DFT (PBEsol) gives the (010) surface of TiMo (Cmmm) (6.9 Å film) a density of states within about 0.2 eV of the Fermi level of 1.178 states/eV per atom.